Simulation summary

formula & case & method & remark & result \\
\hline
SiCl₄ on fluorinated α-Al₂O₃(0001), bridging F density 15.3 × 10¹⁴ cm⁻² & intact molecule, surface coverage 0.73 nm^-2 & HSE06-D3//r2SCAN+rVV10 & not checked against measurements & Ead (negative values indicate attraction to the surface) -0.45 eV \\
CO adsorbed on GaN(0001), with OH on three in four of the top Ga atoms and H2O on the rest & coverage 0.95 per nm², intact & RPBE-D3//r2SCAN+rVV10 & not checked against measurements; the slab has an unscreened polarization field; the surface is metastable, as it has a lower form; at best metastable, as a reacted form is lower in r2SCAN+rVV10 & Ead (negative values indicate attraction to the surface) -0.18 eV \\
Al(NMe2)3 adsorbed on α-cristobalite SiO2(101) with 4.9 single silanols per nm² & intact molecule, surface coverage 0.61 nm^-2 & r2SCAN+rVV10 & this method missed its lab check; counts from the monomer, though the vapour can be largely dimers; at best metastable, as a reacted form is lower in r2SCAN+rVV10 & Ead (negative values indicate attraction to the surface) -1.59 eV \\
AlMe2(OiPr) adsorbed on Si(110), with one H on each top Si atom & intact molecule, surface coverage 0.80 nm^-2 & rev-vdW-DF2//r2SCAN+rVV10 & not checked against measurements; counts from the monomer, though the vapour can be largely dimers & Ead (negative values indicate attraction to the surface) -0.52 eV \\
RuCp2 adsorbed on bare Cu(100) & intact molecule, surface coverage 0.99 nm^-2 & r2SCAN+rVV10 & this method missed its lab check & Ead (negative values indicate attraction to the surface) -0.91 eV \\
CH4 adsorbed on aminated monoclinic HfO2(001), with 3.8 bridging NH2 and 3.8 bridging OH per nm² & coverage 0.95 per nm², intact & HSE06-D3//r2SCAN+rVV10 & not checked against measurements; the surface is metastable, as it has a lower form & Ead (negative values indicate attraction to the surface) -0.25 eV \\
SiMe4 adsorbed on β-Si3N4(0001) with 6.0 NH2 and 6.0 NH per nm² & intact molecule, surface coverage 0.67 nm^-2 & r2SCAN+rVV10 & not checked against measurements & Ead (negative values indicate attraction to the surface) -0.42 eV \\
CO adsorbed on bare CoSi2(111), ending in a Si-Co-Si trilayer & coverage 0.91 per nm², intact & RPBE & not checked against measurements & Ead (negative values indicate attraction to the surface) -1.37 eV \\
SiMeCl3 adsorbed on bare Rh(111) & intact molecule, surface coverage 1.01 nm^-2 & r2SCAN+rVV10 & this method missed its lab check; at best metastable, as a reacted form is lower in r2SCAN+rVV10 & Ead (negative values indicate attraction to the surface) -0.84 eV \\
N₂H₄ on the bare Cu₂O(111) surface & intact molecule, surface coverage 0.81 nm^-2 & HSE06-D3//r2SCAN+rVV10 & - & Ead (negative values indicate attraction to the surface) -1.81 eV \\
Al/Ni-terminated NiAl(110) with adsorbed AlF₃ & - & r2SCAN+rVV10//rev-vdW-DF2 & the same calculation in rev-vdW-DF2 missed its lab check & adsorption energy, with more negative values meaning stronger binding -2.20 eV; ΔEf (vs. Al(s), HF(g), H₂(g)) -5.99 eV \\
Ni(111) with adsorbed C₆H₆ & - & optB88-vdW//rev-vdW-DF2 & the same calculation in rev-vdW-DF2 missed its lab check & adsorption energy, with more negative values meaning stronger binding -1.63 eV; formation energy relative to CH₄(g) and H₂(g) 4.65 eV \\
CO adsorbed at the bare (101) facet of anatase-phase TiO₂ & intact molecule, surface coverage 0.86 nm^-2 & RPA+rSE@PBEsol//r2SCAN+rVV10 & this method missed its lab check & Ead (negative values indicate attraction to the surface) -0.56 eV \\
O2 adsorbed on Si-terminated ZrSi2(021) (axes c < a < b) & - & rev-vdW-DF2 & this method missed its lab check; some starts fell apart, so it may be short-lived & adsorption energy, with more negative values meaning stronger binding -2.91 eV; formation energy relative to H₂O(g) and H₂(g) 1.94 eV \\
clean beta-phase Ga₂O₃(010) substrate after SiH₄ adsorption & intact molecule, surface coverage 0.73 nm^-2 & r2SCAN+rVV10 & not checked against measurements; partly dissociated, with a bond stretched by over 18%; the surface is metastable, as it has a lower form; at best metastable, as a reacted form is lower in r2SCAN+rVV10 & Ead (negative values indicate attraction to the surface) -1.54 eV \\
SiMe2(NMe2)2 adsorbed on bare RuO2(110) & intact molecule, surface coverage 0.85 nm^-2 & vdW-DF2 & the same calculation in r2SCAN+rVV10 missed its lab check; at best metastable, as a reacted form is lower in r2SCAN+rVV10 & Ead (negative values indicate attraction to the surface) -1.73 eV \\
CoCp2 adsorbed on a free monolayer of MoS2, with one top S in 16 missing & intact molecule, surface coverage 0.72 nm^-2 & HSE06-D3//r2SCAN+rVV10 & not checked against measurements; the gap nearly closes, so it's sensitive to the cell and method & Ead (negative values indicate attraction to the surface) -1.30 eV \\
BuSH adsorbed on amorphous Si2N2O with 1.7 NH2, 3.4 OH and 3.4 NH per nm² & intact molecule, surface coverage 0.85 nm^-2 & rev-vdW-DF2//r2SCAN+rVV10 & not checked against measurements; one small patch, and a learned potential made the glass; the surface is metastable, as it has a lower form & Ead (negative values indicate attraction to the surface) -0.65 eV \\
hexafluorobutadiene adsorbed on fluorinated wurtzite ZnO(10-10), with 11.9 F per nm² & intact molecule, surface coverage 0.75 nm^-2 & HSE06-D3//r2SCAN+rVV10 & not checked against measurements; the surface is metastable, as it has a lower form; a bond of the surface opens & Ead (negative values indicate attraction to the surface) -0.54 eV \\
TaCl5 adsorbed on Ge(100)-(2×1), with one Cl on each dimer atom & coverage 0.78 per nm², intact & r2SCAN+rVV10 & not checked against measurements & Ead (negative values indicate attraction to the surface) -0.41 eV \\
adsorbed SiCl₃N(CH₃)₂ on the Si-terminated (011) surface of MnP-type RhSi (axis convention b < a < c) & - & r2SCAN+rVV10//rev-vdW-DF2 & the same calculation in rev-vdW-DF2 missed its lab check & adsorption energy, with more negative values meaning stronger binding -1.19 eV; formation energy with gas-phase CH₄, NH₃, SiH₄, HCl and H₂ molecules as reference -2.19 eV \\
SiMe3(NHSiMe3) adsorbed on amorphous InGaZnO4 with 6.9 OH per nm² & intact molecule, surface coverage 0.86 nm^-2 & ωB97M-V//r2SCAN+rVV10 & not checked against measurements; one small patch, and a learned potential made the glass; the surface is metastable, as it has a lower form & Ead (negative values indicate attraction to the surface) -1.33 eV \\
SiCl₂F₂ adsorbed on Ni-terminated δ-Ni₂Si(100) (axes b < a < c) & - & RPBE//rev-vdW-DF2 & the same calculation in rev-vdW-DF2 missed its lab check & adsorption energy, with more negative values meaning stronger binding 0.12 eV; reaction energy of formation from gaseous HF, SiH₄, HCl and H₂ -3.57 eV \\
NH₃ on clean Pd(111) & intact molecule, surface coverage 0.95 nm^-2 & rev-vdW-DF2 & the same calculation in r2SCAN+rVV10 missed its lab check & Ead (negative values indicate attraction to the surface) -0.99 eV \\
Al(CH3CH(CH2)CH3)2(CH3CH(CH3)O) adsorbed on Al-terminated γ-TiAl(110) & - & optB88-vdW//rev-vdW-DF2 & the same calculation in rev-vdW-DF2 missed its lab check; some starts fell apart, so it may be short-lived & adsorption energy, with more negative values meaning stronger binding -2.16 eV; formation energy relative to Al(s), CH₄(g), H₂O(g) and H₂(g) 4.01 eV \\
EtOH/Al(111) (clean surface) & intact molecule, surface coverage 0.91 nm^-2 & r2SCAN+rVV10 & this method missed its lab check & Ead (negative values indicate attraction to the surface) -0.62 eV \\
AlH(CH₃)₂/Al₃Ti(110) (Al-terminated) & - & RPBE//rev-vdW-DF2 & the same calculation in rev-vdW-DF2 missed its lab check; some starts fell apart, so it may be short-lived & adsorption energy, with more negative values meaning stronger binding -0.81 eV; ΔEf (vs. Al(s), CH₄(g), H₂(g)) 1.01 eV \\
TaBr5 adsorbed on Al-terminated Al3Ta(110) precovered with 7.2 Br per nm² & 1.4 nm² cell & r2SCAN+rVV10//rev-vdW-DF2 & the same calculation in rev-vdW-DF2 missed its lab check on clean surfaces; the surface itself rearranges; may include a further rebuilding of the surface & adsorption energy, with more negative values meaning stronger binding -0.52 eV \\
MoOCl₄(ads) on H-precovered Mo(321) with an H areal density of 10.8 × 10^14 cm⁻² & in-plane cell area 1.11 nm² & RPBE//rev-vdW-DF2 & the same calculation in rev-vdW-DF2 missed its lab check on clean surfaces; it may split as it lands & adsorption energy, with more negative values meaning stronger binding -2.62 eV; weakening of adsorption relative to the clean surface (positive if weaker) 2.03 eV \\
CH₂NH(ads) on Si-terminated TiSi₂(111), C54 phase & - & optB88-vdW//rev-vdW-DF2 & the same calculation in rev-vdW-DF2 missed its lab check & adsorption energy, with more negative values meaning stronger binding -1.72 eV; formation energy E_f with respect to gaseous CH₄, NH₃ and H₂ 0.63 eV \\
tBuCOOH adsorbed on TiN(111), with a full layer of O in the places of the next N, and H on one O in three & intact molecule, surface coverage 1.08 nm^-2 & rev-vdW-DF2 & not checked against measurements; an idealized termination & Ead (negative values indicate attraction to the surface) -1.03 eV \\
RuI₃/RuAl(100) (Al-terminated) & - & rev-vdW-DF2 & this method missed its lab check; some starts fell apart, so it may be short-lived & adsorption energy, with more negative values meaning stronger binding -5.75 eV; ΔEf (vs. Ru(s), HI(g), H₂(g)) -4.06 eV \\